With r2SCAN, we obtain for lithium orthoniobate (Li₃NbO₄) (space group I4/mmm, no. 139) (ε_biax = +1.5% in the (110) plane, all other strains zero) a strain energy of 3.377 meV atom⁻¹ and an average in-plane stress (σ_xx + σ_yy)/2 (tensile > 0) of 3.933 GPa. With r2SCAN+D3(BJ)-ATM, we obtain for brookite (titania) (ε_[001] = +0.8%, uniaxial) a strain energy of 0.471 meV atom⁻¹ and a uniaxial stress σ (positive in tension) of 1.768 GPa. With LDA, we obtain for β-digallium triselenide (ε_biax = +1.6% in the (001) plane, all other strains zero) a strain energy of 3.499 meV atom⁻¹ and an average in-plane stress (σ_xx + σ_yy)/2 (tensile > 0) of 1.391 GPa. With r2SCAN, we obtain for Mg₅SeTe₄ (space group I4̄m2, no. 119) (ε_biax = -3% in the (001) plane, all other strains zero) a strain energy of 16.45 meV atom⁻¹ and an average in-plane stress (σ_xx + σ_yy)/2 (tensile > 0) of -2.905 GPa. Calculations on SnGe7C2 (space group I-4m2) (+2% biaxial strain in the (100) plane) with vdW-DF3-opt1 yield a strain energy of 7.635 meV atom⁻¹ and an average in-plane stress (σ_xx + σ_yy)/2 (tensile > 0) of 2.791 GPa. Calculations on CdCu₂SSe₃Sn (space group Cm, no. 8) (ε_[010] = +2%, uniaxial) with r2SCAN yield a strain energy of 2.020 meV atom⁻¹ and a uniaxial stress σ (positive in tension) of 1.361 GPa. Calculations on CdHgS₄Zn₂ (space group R3m, no. 160) (ε_[112̄0] = -4.5%, uniaxial) with PBEsol yield a strain energy of 9.132 meV atom⁻¹ and a uniaxial stress σ (positive in tension) of -2.968 GPa. With r2SCAN+rVV10, we obtain for CdHgSTe (space group Pmm2, no. 25) (-0.8% biaxial strain parallel to (001)) a strain energy of 0.459 meV atom⁻¹ and an average in-plane stress (σ_xx + σ_yy)/2 (tensile > 0) of -0.312 GPa. With r2SCAN+rVV10, we obtain for silver plumbite (Ag₂PbO₂) (space group C2/c, no. 15) (+1.2% biaxial strain parallel to (010)) a strain energy of 1.421 meV atom⁻¹ and an average in-plane stress (σ_xx + σ_yy)/2 (tensile > 0) of 1.103 GPa. Calculations on TeO3 (space group R-3c) (-1% biaxial strain in the (0001) plane) with TM yield a strain energy of 1.414 meV atom⁻¹ and an average in-plane stress (σ_xx + σ_yy)/2 (tensile > 0) of -1.613 GPa. With PBEsol, we obtain for hexagonal Ga2S3 (space group P61) (-1% biaxial strain in the (0001) plane) a strain energy of 0.980 meV atom⁻¹ and an average in-plane stress (σ_xx + σ_yy)/2 (tensile > 0) of -0.766 GPa. With PBEsol, we obtain for AlGa₄InSb₆ (space group P3m1, no. 156) (-4.5% strain along the [112̄0] axis, no transverse cell relaxation) a strain energy of 18.06 meV atom⁻¹ and a uniaxial stress σ (positive in tension) of -4.575 GPa. With LDA, we obtain for ScAlO3 (space group P21/m) (-1.5% biaxial strain in the (100) plane) a strain energy of 4.118 meV atom⁻¹ and an average in-plane stress (σ_xx + σ_yy)/2 (tensile > 0) of -3.893 GPa. Calculations on tantala (Ta₂O₅) (space group Cmmm, no. 65) (+3.6% biaxial strain parallel to (100)) with SevenNet-0 (machine-learned potential) yield a strain energy of 48.45 meV atom⁻¹ and an average in-plane stress (σ_xx + σ_yy)/2 (tensile > 0) of 14.25 GPa. Calculations on GeSe₄Sn (space group C2, no. 5) (-3% strain along the [100] axis, no transverse cell relaxation) with r2SCAN yield a strain energy of 2.185 meV atom⁻¹ and a uniaxial stress σ (positive in tension) of -0.820 GPa. Calculations on Ag₂Mg₂P₄Sr₃ (space group P3̄m1, no. 164) (ε_biax = +2% in the (101̄0) plane, all other strains zero) with PET-OMAD-S (machine-learned potential) yield a strain energy of 7.133 meV atom⁻¹ and an average in-plane stress (σ_xx + σ_yy)/2 (tensile > 0) of 2.414 GPa. Calculations on GeSe2O6 (space group P21/c) (-0.5% biaxial strain in the (100) plane) with MACE-MPA-0+D3(BJ) (machine-learned potential) (remark: doubtful: it relaxed to a cell whose proportions differ from the given one's by over 8%) yield a strain energy of 0.172 meV atom⁻¹ and an average in-plane stress (σ_xx + σ_yy)/2 (tensile > 0) of -0.393 GPa. With LDA, we obtain for scandium sesquisulfide (Sc₂S₃) (space group R3̄c, no. 167) (+0.8% biaxial strain parallel to (112̄0)) a strain energy of 1.000 meV atom⁻¹ and an average in-plane stress (σ_xx + σ_yy)/2 (tensile > 0) of 0.991 GPa. With MACE-MPA-0 (machine-learned potential), we obtain for K2NiF4-type F₄MgRb₂ (ε_[100] = +3%, uniaxial) a strain energy of 2.653 meV atom⁻¹ and a uniaxial stress σ (positive in tension) of 1.602 GPa. With r2SCAN, we obtain for O₆SSb₂ (space group C2/c, no. 15) (-0.75% biaxial strain parallel to (010)) a strain energy of 0.257 meV atom⁻¹ and an average in-plane stress (σ_xx + σ_yy)/2 (tensile > 0) of -0.397 GPa. Calculations on AlPtTi (space group P6₃/mmc, no. 194) (+2.4% strain along the [112̄0] axis, no transverse cell relaxation) with PET-MAD-S 1.6 (machine-learned potential) yield a strain energy of 6.879 meV atom⁻¹ and a uniaxial stress σ (positive in tension) of 5.814 GPa. Calculations on MgO (space group Fm-3m) (+1% uniaxial strain along [001]) with PET-OMAD-S (machine-learned potential) yield a strain energy of 0.698 meV atom⁻¹ and a uniaxial stress σ (positive in tension) of 2.338 GPa. Calculations on Al₄InP₅ (space group R3m, no. 160) (-0.5% biaxial strain parallel to (0001)) with PET-OMAD-S (machine-learned potential) yield a strain energy of 0.538 meV atom⁻¹ and an average in-plane stress (σ_xx + σ_yy)/2 (tensile > 0) of -0.823 GPa. Calculations on Zr2SnPtSe8 (space group P3m1) (+3% biaxial strain in the (0001) plane, other dimensions held) with r2SCAN+D3(BJ) yield a strain energy of 20.70 meV atom⁻¹ and an average in-plane stress (σ_xx + σ_yy)/2 (tensile > 0) of 4.210 GPa. Calculations on TiIrCoGe (space group I-4m2) (+1% uniaxial strain along [001]) with PBEsol yield a strain energy of 1.016 meV atom⁻¹ and a uniaxial stress σ (positive in tension) of 2.513 GPa. With r2SCAN, we obtain for BaO₈SSeSr (space group P3m1, no. 156) (+0.5% biaxial strain parallel to (101̄0)) a strain energy of 0.169 meV atom⁻¹ and an average in-plane stress (σ_xx + σ_yy)/2 (tensile > 0) of 0.331 GPa. Calculations on YNi3Cu2 (space group P6/mmm) (+1.5% biaxial strain in the (0001) plane, other dimensions held) with MACE-MPA-0 (machine-learned potential) yield a strain energy of 5.526 meV atom⁻¹ and an average in-plane stress (σ_xx + σ_yy)/2 (tensile > 0) of 4.035 GPa. With WC, we obtain for Ba2ZrPbO6 (space group Fm-3m) (+1% uniaxial strain along [111]) a strain energy of 0.860 meV atom⁻¹ and a uniaxial stress σ (positive in tension) of 1.861 GPa. With PET-OMat-S (machine-learned potential), we obtain for B20 RuGe (space group P213) (-3% uniaxial strain along [001]) a strain energy of 5.603 meV atom⁻¹ and a uniaxial stress σ (positive in tension) of -4.331 GPa. Calculations on zinc aluminum selenide (ZnAl₂Se₄) (space group I4̄2m, no. 121) (ε_biax = +2% in the (110) plane, all other strains zero) with PBEsol yield a strain energy of 6.149 meV atom⁻¹ and an average in-plane stress (σ_xx + σ_yy)/2 (tensile > 0) of 2.010 GPa. Calculations on Ag₂Al₂La (space group I4/mmm, no. 139) (ε_[110] = +1%, uniaxial) with MACE-MPA-0 (machine-learned potential) yield a strain energy of 0.432 meV atom⁻¹ and a uniaxial stress σ (positive in tension) of 0.634 GPa. With PET-MAD-S 1.6+D3(BJ) (machine-learned potential), we obtain for CuS₇SnY₃ (space group P6₃, no. 173) (+3% biaxial strain parallel to (0001)) a strain energy of 10.57 meV atom⁻¹ and an average in-plane stress (σ_xx + σ_yy)/2 (tensile > 0) of 2.547 GPa.